DFT results

Task: estimate the rev-vdW-DF2//r²SCAN+rVV10 result for the ligand transfer F* + Ga(CH3)3 → CH3* + GaF(CH3)2, which hands CH3 to a top Si atom (originally bonded to 3 O and 1 F) on amorphous SiO2 with 4.1×10¹⁴ F atoms/cm² (1.45 nm² cell) (remark: r2SCAN+rVV10 missed its lab check on barriers; one patch of a glass that a learned potential made; the surface is metastable, as it has a lower form).
Answer: activation barrier (from the adsorbed state) 1.33 eV, transition-state energy (relative to the separated reactants) 0.83 eV, reverse barrier (from the adsorbed products) 1.30 eV and overall barrier (largest rise from any state to a later one, desorption included) 1.33 eV

Task: estimate the rev-vdW-DF2 result for an ordered monolayer of the phosphonic acid C6H2F5O3P (R-PO(OH)2 → RPO3H* + H*, R = pentafluorophenyl, H* on a surface anion) on bare m-HfO2(-111) surface (2.29 molecules per nm², 1 per cell) (remark: not checked against measurements; protons moved, so the layer isn't quite the equation's product).
Answer: reaction energy per molecule (from the uncoated surface and the gas, negative if favourable) -3.93 eV and reaction energy per area (from the uncoated surface and the gas, negative if favourable) -9.0 eV/nm²